1. CaNb2O6 [R3], on the lattice of PbNb2O6: DFT (PBEsol) mean distance to the nearest neighbour 1.962 Å, mean distance from the Ca site to its first shell of neighbours 2.645 Å
2. ScLuF<sub>6</sub> [P2/m]: DFT (PBE) (remark: doubtful) mean electron effective mass 3.32 m_e